First-principles data

Se substituting for As (next to 4 In) in In3Ga2As2Sb3 in C2 (1 in 6) was studied in HSE, where its computed E_gap (HOMO-LUMO) equals 0.000 eV. The (10-11) surface of Ti2Au2C in R-3m (7.9 Å film) was studied in r²SCAN (remark: doubtful), where its electronic density of states near the Fermi level (within about 0.2 eV) equals 0.635 states/eV per atom. Within N12, a (11-20)-oriented surface of rhombohedral Au6AgSn8 in R-3, #148 (8.1 Å slab) is found to have an E_vac − EF of 3.92 eV. A (11-20)-oriented surface of rhombohedral IrCo3Ni in R3m, #160 (5.1 Å slab) was studied in r²SCAN, where its electronic density of states near the Fermi level (within about 0.2 eV) equals 0.819 states/eV per atom, its spin polarization near the Fermi level equals -58.72 % and its maximum local spin moment equals 2.114 μB. Within GGA-PBEsol, Ta3AlC2 MAX phase is found to have an electronic density of states near the Fermi level (within about 0.4 eV) of 0.198 states/eV per atom. A Mg-on-In substitution in tetragonal MnAu5In in P4/mmm, #123 (1 out of 4) was studied in r²SCAN, where its cell length a equals 3.980 Å, its unit-cell parameter c equals 8.377 Å, its average distance from the dopant site to its 8 nearest neighbors equals 2.828 Å and its volumetric strain based on volume per atom equals -0.669 %. Mn3CoNi4Al8 in I4/mmm was studied in GGA-PBEsol, where its shear sound speed (polycrystalline) equals 3.554 km s⁻¹ and its Debye temperature from elastic constants equals 517.6 K. Within r²SCAN, V substituting for Ga in MnGaGe in P4/nmm (1 in 8) (remark: doubtful) is found to have an electronic density of states near the Fermi level (within about 0.4 eV) of 0.410 states/eV per atom, a spin polarization near the Fermi level of -16.47 %, a cell spin magnetic moment of 23.5 μB and a maximum local spin moment of 3.466 μB. Within HSE, the (11-20) surface of BaCaAs2 in P-6m2 (11.8 Å film) is found to have a computed smallest valence-to-conduction band gap at the same k-point of 0.437 eV. Within HSE, Zn substituting for Ga (next to 1 Ga, 1 S and 2 Te) in a sheet of Ga2TeS (1 in 16) (remark: doubtful) is found to have an ionization potential of 5.87 eV. Within mBEEF, a (001)-oriented surface of orthorhombic Sr3SeTe2 in Immm, #71 (20.6 Å slab) is found to have an ionization potential of 4.68 eV. A neutral missing Cu atom in tetragonal CuInCl4 in I-4, #82 (supercell size: 30 atoms) was studied in WC, where its cell spin magnetic moment equals 1 μB and its maximum local spin moment equals 0.178 μB. Within PET-MAD-S 1.6 (machine-learned potential), orthorhombic Li4AgCu in Amm2, #38 is found to have a formation energy of -0.04 eV per atom. Zr substituting for Ta in Ta2Pt9In in P4/mmm (1 in 4) was studied in GGA-PBEsol, where its electronic density of states near the Fermi level (within about 0.4 eV) equals 0.484 states/eV per atom. Within r²SCAN, a thin film exposing the (010) face of Ca3YZr2N6 (film thickness ca. 10 Å, Miller–Bravais indices {11-20} in the hexagonal parent, Sr substitution at the outermost Ca positions) is found to have an electronic density of states near the Fermi level (within about 0.2 eV) of 0.554 states/eV per atom. Within r2SCAN+SOC, Cs2Al2P2S in C2/m is found to have a V/N of 28.0 Å3/atom. A Sb-on-Te substitution in monoclinic Cu2ZnSiSe2Te2 in C2, #5 (1 out of 12) was studied in r²SCAN, where its cell length a equals 12.81 Å, its b-axis lattice constant equals 5.745 Å, its unit-cell parameter c equals 5.737 Å, its average distance from the dopant site to its 4 nearest neighbors equals 2.538 Å and its volumetric strain based on volume per atom equals -0.031 %. Within evGW@r2SCAN, BaGeAs2O8 in C2/m is found to have a computed largest eigenvalue gap in the neighborhood of the Fermi level of 6.818 eV and a computed E_gap (HOMO-LUMO) of 6.818 eV. A (10-11)-oriented surface of rhombohedral Fe2Ir3 in R-3m, #166 (6.9 Å slab) was studied in r²SCAN, where its surface energy per unit area equals 2.71 J m⁻². orthorhombic ordered Hf0.5Ti0.5NbO4 in Imm2, #44 was studied in HSE, where its electronic density of states near the Fermi level (within about 0.4 eV) equals 0.383 states/eV per atom. orthorhombic FeSn in Cmmm, #65 was studied in GGA-PBEsol, where its electronic density of states near the Fermi level (within about 0.4 eV) equals 0.922 states/eV per atom, its spin polarization near the Fermi level equals -36.63 % and its maximum local spin moment equals 1.806 μB. In the lab, FeSn (P6/mmm) shows an ordered moment of 1.55 μB (for Fe, 4.2 K). Within HSE12s, a (11-20)-oriented surface of rhombohedral CrZrCN in R3m, #160 (7.9 Å slab) (remark: not the ground state; doubtful: this k-mesh is coarse for a metal) is found to have an E_vac − EF of 3.09 eV. C substituting for Se in Y5NiSe4 in I4/m (1 in 12) was studied in HSE, where its electronic density of states near the Fermi level (within about 0.4 eV) equals 0.383 states/eV per atom. A thin film exposing the (110) face of MgPdAuZn (thickness of about 13 Å, with substitution of the outermost Au by Cu) was studied in r²SCAN, where its computed E_gap equals 0.00 eV. trigonal Ba3HfFe2O9 in P-3m1, #164 was studied in BLYP (remark: doubtful: the moment doesn't fit the electron count, so bands are partly filled on this k-mesh), where its maximum local spin moment equals 3.126 μB. Ca3Co4Si4 in I-42m was studied in HISS, where its electronic density of states near the Fermi level (within about 0.4 eV) equals 0.401 states/eV per atom. A Nb-on-Ta substitution in tetragonal TiTaIr2 in P4/mmm, #123 (1 out of 8) was studied in r2SCAN+D3(BJ), where its electronic density of states near the Fermi level (within about 0.4 eV) equals 0.504 states/eV per atom. monoclinic V2MnPd6 in C2/m, #12 was studied in r²SCAN, where its electronic density of states near the Fermi level (within about 0.2 eV) equals 0.851 states/eV per atom, its spin polarization near the Fermi level equals 17.18 % and its maximum local spin moment equals 4.083 μB. Within HSE, a (11-20) film of PdAgSn2 (about 10 Å thick, with Sb for the outermost Sn) is found to have an electronic density of states near the Fermi level (within about 0.2 eV) of 0.279 states/eV per atom. orthorhombic CaLaIr in Pnma, #62 was studied in GGA-PBEsol, where its electronic density of states near the Fermi level (within about 0.4 eV) equals 0.625 states/eV per atom. Within r2SCAN+SOC, a (110)-oriented surface of tetragonal Sc5ZrRh4 in P4/mmm, #123 (6.8 Å slab) (remark: doubtful) is found to have an electronic density of states near the Fermi level (within about 0.2 eV) of 0.765 states/eV per atom. A neutral Pt vacancy (8-fold site) in Mg5Pt3 in P-1 (32-atom cell) was studied in HISS, where its electronic density of states near the Fermi level (within about 0.4 eV) equals 0.283 states/eV per atom.